Computed values

a-In–Ga–Zn–O with cation ratio In:Ga:Zn = 2:3:1, O atom (bonded to 1 In and 2 Ga; 3.75 Å from the defect) at an O vacancy holding two H (charge +2; as one H on metal and a hydroxyl; the missing O was bonded to 2 In and 1 Ga; nearest metals Ga at 1.8 Å, In at 2.1 Å, In at 2.5 Å, Ga at 2.9 Å and Zn at 3.1 Å) / DFT (r2SCAN) (remark: not checked against measurements; a learned potential made the glass; without the cell's charged background, about 0.2 eV higher per unit of positive charge; with the core hole its sign may differ) / ΔEB(O 1s, initial state) with respect to the pristine-film O average: -0.40 eV / O 1s binding energy shift in the initial-state approximation, relative to the same atom without the defect: 0.14 eV
amorphous indium gallium oxide with an atomic In:Ga ratio of 1:1, O atom (bonded to 3 Ga; 2.69 Å from the defect) at an O vacancy with one H 3.7 Å away (charge -1; as H on metal; the missing O was bonded to 1 In and 2 Ga; the metals nearest to the vacant site are In at 1.5 Å, In at 2.0 Å, In at 2.4 Å, In at 3.3 Å and Ga at 3.3 Å) / DFT (r2SCAN) (remark: not checked against measurements; a learned potential made the glass; it may ionize in a larger cell; metals trap two of the electrons, and in HSE06 such forms are almost never as stable as charge +1; without the cell's charged background, about 0.2 eV higher per unit of positive charge; with the core hole its sign may differ) / ΔEB(O 1s, initial state) with respect to the pristine-film O average: 1.08 eV / O 1s binding energy shift in the initial-state approximation, relative to the same atom without the defect: 0.10 eV
amorphous-phase Ga2O3, O atom (bonded to 4 Ga; to 3 Ga without the defect; 3.72 Å from the defect) at interstitial H (charge -1; as a hydroxyl; nearest metals Ga at 2.4 Å, Ga at 2.6 Å, Ga at 3.0 Å, Ga at 3.4 Å and Ga at 3.4 Å) / DFT (r2SCAN) (remark: not checked against measurements; a learned potential made the glass; metals trap two of the electrons; includes a lasting rearrangement of the glass; without the cell's charged background, about 0.2 eV higher per unit of positive charge; with the core hole its sign may differ) / ΔEB(O 1s, initial state) with respect to the pristine-film O average: 0.65 eV / O 1s binding energy shift in the initial-state approximation, relative to the same atom without the defect: 0.18 eV
a-In–Ga–Zn–O with cation ratio In:Ga:Zn = 1:3:6, O atom (bonded to 1 Ga and 2 Zn; 3.49 Å from the defect) at an O vacancy holding two H (charge 0; as two H on metals; the missing O was bonded to 1 Ga and 3 Zn; nearest metals Ga at 1.6 Å, Zn at 2.1 Å, Zn at 2.2 Å, Zn at 2.7 Å and Zn at 3.4 Å) / DFT (r2SCAN) (remark: not checked against measurements; a learned potential made the glass; with the core hole its sign may differ) / ΔEB(O 1s, initial state) with respect to the pristine-film O average: -0.25 eV / O 1s binding energy shift in the initial-state approximation, relative to the same atom without the defect: -0.03 eV